gallium antimonide in F-43m, Ge substituting for Ga at the (110) antiphase boundary, net charge +1 e
functional: r²SCAN (VASP)
remark: not checked against measurements
segregation energy at the site closest to the fault plane (negative = bound): -0.267 eV

IrSi(011) slab with one Zn atom substituted at the Ir site 0.8 Å below its Si-terminated surface, indexed with b < a < c
functional: rev-vdW-DF2
remark: this method missed its lab check on pure metals; reference state: a whole plane shifted sideways, so it may depend on the slab's size
seg. energy (ref. like site at depth 3.5 Å, negative favors this site): -0.40 eV

gallium arsenide in F-43m, Sn substituting for As at the (110) antiphase boundary, with an in-plane translation away from the ideal structure, q = -1
functional: PBEsol on rescaled r²SCAN geometries (VASP)
remark: not checked against measurements; the reference site may not be converged
segregation energy at the site closest to the fault plane (negative = bound): -0.458 eV

Al in Fm-3m, Ta on Al's site at the coherent twin boundary on (111)
functional: RPBE on rescaled r²SCAN geometries (VASP)
remark: not checked against measurements; the reference site may not be converged
segregation energy at the site closest to the fault plane (negative = bound): -0.056 eV

rhodium metal in Fm-3m, Al substituting for Rh at the unstable stacking fault for 1/6[11-2] slip on (111)
functional: RPBE on r²SCAN geometries
remark: not checked against measurements
segregation energy at the site closest to the fault plane (negative = bound): -0.061 eV
ΔE_seg (most favorable site near the fault, negative = segregation favored): -0.060 eV

carbon in Fd-3m, antimony replacing carbon at the intrinsic stacking fault on the (111) plane, net charge +1 e
functional: PBEsol on rescaled r²SCAN geometries (VASP)
remark: not checked against measurements
segregation energy at the site closest to the fault plane (negative = bound): -0.756 eV

platinum in Fm-3m, Ca substituting for Pt at the unstable stacking fault for 1/6[11-2] slip on (111)
functional: PBEsol on r²SCAN geometries
remark: not checked against measurements
segregation energy at the site closest to the fault plane (negative = bound): -0.199 eV

Cu in Fm-3m, Sb on Cu's site at the top of the slip by 1/2[1-10] on (110)
functional: PBEsol on r²SCAN geometries
remark: not checked against measurements
segregation energy at the site closest to the fault plane (negative = bound): -0.264 eV

indium nitride in P6_3mc, Na interstitial at the (0001) I1 stacking fault, net charge +1 e
functional: r²SCAN
remark: not checked against measurements
minimum segregation energy over sites in the planar fault, for the side of the polar fault on which the defect has the lower energy, negative if bound to the fault: 0.288 eV
minimum segregation energy over sites near the planar fault, for the side of the polar fault on which the defect has the lower energy, negative if bound to the fault: -0.002 eV

ruthenium in P6_3/mmc, substitutional Ni solute on the Ru site at the (0001) growth fault (I1)
functional: PBEsol on r²SCAN geometries
remark: not checked against measurements; the reference site may not be converged
segregation energy at the site closest to the fault plane (negative = bound): -0.143 eV

aluminum nitride in P6_3mc, Sb solute atom at an N lattice site near the I2 SF on (0001), net charge 0 e
functional: PBEsol on r²SCAN geometries
remark: not checked against measurements
segregation energy at the site closest to the fault plane (negative = bound): -0.400 eV

Sb substituting for one Ti atom in the first layer of the Ti(0001) surface
functional: RPBE on rescaled rev-vdW-DF2 geometries
remark: the same calculation in rev-vdW-DF2 missed its lab check on pure metals; magnetic, but relaxed without spin; reference state: magnetic, but relaxed without spin
seg. energy (ref. like site at depth 4.5 Å, negative favors this site): -1.58 eV